Crystal; Symmetry; Case; Functional; Remark; Result
beta-Ga₂O₃; -; S-Zn pair (S_O–Zn_Ga), charge 0, spin 1/2, on the Ga site with 4 O at a mean 1.84 Å and the O site with 3 Ga at a mean 1.91 Å, about Cs symmetry, nucleus: O with 3 Ga at 1.84 to 1.94 Å, 3.08 Å from the atom with the most spin, mean of 2 alike; DD-PBE0 on HSE06 geometries; this charge is never the stable one; "¹⁷O A_iso -6.00 MHz; anisotropic part b of the ¹⁷O hyperfine interaction (A∥ = a_iso + 2b) -3.30 MHz; ¹⁷O C_Q 6.87 MHz; Voronoi spin population of the atom 0.019 electrons"
the reaction SiH(CH3)3* → Si(CH3)3* + H* on Mo(110) precovered with 7.1 CH3 per nm²; -; 1.12 nm² cell; RPBE//rev-vdW-DF2; the clean surface's value is doubtful; transition-state energy relative to that on the clean surface, both referenced to the gas phase 0.96 eV
aqueous-phase oxidation of GeH(OH)₂-SiH₃ (a model cluster for SiGe) with H₂SO₅ at the Ge-Si bond; -; microsolvated with 3 more H2O, 1 mol/L etchant, pre-formed etchant complex, alternative route, oxidation in several steps; LC-ωPBE-D3(BJ)/SMD//B3LYP-D4; "this method missed its lab check; ωB97M-V's barriers for Ge and SiGe are far above those from measured etch rates"; maximum Gibbs energy rise from the reactants or any minimum to a later transition state at 25 °C 92.5 kJ/mol
diamond cubic Si; -; Ge-In pair (Ge_Si–In_Si), spin magnetic moments of 1 and 0 μB in charge states 0 and -1, respectively; HISS; this method missed its lab check; "trap level E_t − E_v (0/1-) 0.26 eV; trap depth E_c − E_t (0/1-) 1.15 eV"
Al; No. 225; randomly distributed Mg_Al substitutional defects, 12.0 defects per 100 lattice sites; GGA-PBEsol; -; "mass density 2.63 g/cm^3; volume change relative to the perfect crystal with the same number of lattice sites (uncertainty at least 0.5 percentage points) 3.9 %"
H₃PO₄-mediated Ta–O bond scission in the Ta₂O₅ model cluster TaO(OH)₂-OTaO(OH)₂ in water; -; 1 further explicit water, etchant at 1 mol/L, an alternative to the lowest path found, a path on which the metal first binds the new group; PBE0-D3(BJ)/SMD//B3LYP-D4; "this method missed its lab check; the metal has fewer neighbors than in many solids, so may react far more easily than its film; the metal may hold too few waters; ωB97M-V's barriers on metals are below measured ones; forms with a further bridge, which can be much lower, were left out"; maximum Gibbs energy rise from the reactants or any minimum to a later transition state at 25 °C 60.8 kJ/mol
BBr₂NH₂ + NH₃ → BBr(NH₂)₂ + HBr (gas-phase protonolysis); -; -; PW6B95-D3(BJ)//ωB97X-D3(BJ); the same calculation in ωB97M-V missed its lab check on activation energies; ΔH‡(298 K) relative to separated reactants on the singlet surface 13.4 kJ/mol
W; No. 223; A15-type, [111] tensile loading, transverse and shear stresses relaxed; r²SCAN; -; "[1-10] lateral strain at a longitudinal tensile strain of 15% -4.5 %; [1-10] lateral strain at a longitudinal tensile strain of 17.5% -5.3 %; [1-10] lateral strain at a longitudinal tensile strain of 20% -6.1 %; [1-10] lateral strain at a longitudinal tensile strain of 22.5% -6.8 %"